Computed values

Bi₄Te₂Se in R3̄m, +1.6% uniaxial deformation along [11̄00]
functional: PBE+D3(BJ)
remark: without LO-TO splitting
highest zone-center phonon: 138 cm⁻¹